First-principles data

LiCuO (No. 139) was studied in r2SCAN+U, where its magnetization M equals 0.00 μB per atom. stannite Cu2CdSnS4 was studied in r2SCAN, where its heavier-carrier mean m* equals 0.90 mₑ. Within r2SCAN, for the best-conducting or the mean polarisation, SrPa2Pt3P3 (No. 187) (wavelength: 633, thickness: 10) is found to have a first plasmon energy Ep (best-conducting or mean polarisation) of 15.90 eV. LaAgSb2 (P4/nmm) was studied in r2SCAN, where its ρ_calc equals 7.57 g/cm³, its formation energy with respect to competing phases equals -60 meV per atom, its crystal binding energy relative to isolated atoms equals 3.82 eV per atom and its DOS at the Fermi level equals 0.17 per eV per atom. Within r2SCAN, ordered KMg0.5Hg3.5 (No. 127) is found to have a calculated E_gap of 0.00 eV. HfTa2Te2 (No. 107) was studied in r2SCAN+rVV10, where its atomic volume equals 23.0 A^3/atom. YbIn3 (Pm-3m) was studied in isotropic Eliashberg theory in PBEsol, where its Tc (isotropic Migdal–Eliashberg) equals 0.0 K. Within r2SCAN, an upper bound, KAlTiO4 (No. 82) is found to have a ferroelectric double-well depth of 0.0 meV per atom and a polarisation reversal barrier of 0.0 meV per atom.